Computed values

manganese gallium selenide (I4̄) was studied in DFT (r2SCAN), where its average electron effective mass equals 0.42 m_0.
CsCu₂BrCl₂ (P2₁/m) was studied in r2SCAN+rVV10, where its average electron effective mass equals 0.43 m_0.
Mn(N₂H₅)Cl₃·2H₂O (P2₁/c) was studied in r2SCAN+U+rVV10, where its average electron effective mass equals 0.62 m_0.
CdBeSe₂ (Pmc2₁) was studied in DFT (r2SCAN), where its average electron effective mass equals 0.19 m_0.
Within r2SCAN+rVV10, RbErSeS (R3m) is found to have an average electron effective mass of 0.51 m_0.
Within DFT (r2SCAN), TbSb₂O₄Cl (P4/mmm) is found to have an average electron effective mass of 0.30 m_0.
Within r2SCAN+rVV10, C₃H₇N₂NaO₅ (P2₁2₁2₁) is found to have an average electron effective mass of 5.70 m_0.
TaMnCoAl (F4̄3m) was studied in DFT (r2SCAN), where its average electron effective mass equals 1.60 m_0.
Within r2SCAN+rVV10, SrDyAgSe₃ (P2₁/m) is found to have an average electron effective mass of 0.44 m_0.
Rb₂KRuO₄ (C2) was studied in DFT (r2SCAN), where its average electron effective mass equals 9.20 m_0.
BaAl₂P₂ (P2₁/c) was studied in DFT (r2SCAN), where its average electron effective mass equals 0.73 m_0.
Within DFT (r2SCAN), Li₃Cr₂TiS₆ (C2/m) is found to have an average electron effective mass of 1.70 m_0.